HSE06 gives AuPd2CoSn2 in P3m1 an energy of formation of -0.19 eV per atom. MACE-MPA-0 (machine-learned potential) predicts that NbTa in Cmmm has an energy of formation of -0.01 eV per atom. PBEsol predicts that YHf4Fe5 in P4/mmm has an energy of formation of -0.27 eV per atom. PET-MAD-S 1.6 (machine-learned potential) gives Au3Sn in Fm-3m an energy of formation of 0.07 eV per atom. PBEsol predicts that Li5RuO4 in C2/m has an energy of formation of -1.67 eV per atom. r²SCAN gives MgZn5S4Te2 in R3 an energy of formation of -0.91 eV per atom. rev-vdW-DF2 gives Fe3PtNi2 in Pmma (remark: doubtful: it includes the strain energy of another functional's geometry) an energy of formation of -0.09 eV per atom. r²SCAN gives Au3AgSn3 in Cm (remark: doubtful: it includes the strain energy of another functional's geometry) an energy of formation of -0.02 eV per atom. r2SCAN+D4 predicts that Sr3Bi2O4Te2 in R-3m has an energy of formation of -1.79 eV per atom. WC predicts that Sr2Au3ZnGa4 in P-4m2 (remark: doubtful: it includes the strain energy of another functional's geometry) has an energy of formation of -0.58 eV per atom. AM05 predicts that Sr2AgBi in P4/mmm (started as P4/mmm (form 1)) (remark: doubtful: it includes the strain energy of another functional's geometry) has an energy of formation of -0.50 eV per atom. TM predicts that CoNiPd2 in P-6m2 (remark: doubtful: it includes the strain energy of another functional's geometry) has an energy of formation of 0.11 eV per atom. r²SCAN gives Mg2Pb3SnS6 in P3m1 (remark: doubtful: it includes the strain energy of another functional's geometry) an energy of formation of -0.91 eV per atom. r²SCAN predicts that Ag3HfF7 in Cm (remark: doubtful: it includes the strain energy of another functional's geometry) has an energy of formation of -2.53 eV per atom. PBEsol gives LaZrNO2 in Pmma an energy of formation of -2.75 eV per atom. HSE06 predicts that CsNa3S2 in P-4m2 has an energy of formation of -0.99 eV per atom. r²SCAN gives Co8NiAg in P3m1 (remark: doubtful: it includes the strain energy of another functional's geometry) an energy of formation of 0.11 eV per atom. LDA predicts that Sc3S2 in R-3m (remark: doubtful: it includes the strain energy of another functional's geometry) has an energy of formation of -1.69 eV per atom. HSE06 predicts that SnC8Si3 in P3m1 (remark: doubtful: it includes the strain energy of another functional's geometry) has an energy of formation of 0.59 eV per atom. r²SCAN predicts that PbGe3C in Imm2 has an energy of formation of 0.44 eV per atom. MS0 predicts that BaSr3S4 in P4/mmm has an energy of formation of -2.34 eV per atom. r2SCAN+rVV10 gives CrBiO3 in Pm-3m (remark: not the ground state) an energy of formation of -1.76 eV per atom. r²SCAN predicts that RbTlF2 in Amm2 has an energy of formation of -2.35 eV per atom. rVV10 gives CO2-III an energy of formation of -1.44 eV per atom.